First-principles data

crystal, symmetry, case, method, theoretical energy gap [eV]
K2HF, "P4/mmm, tetragonal", +1% biaxial strain parallel to (110), HSE06, 5.16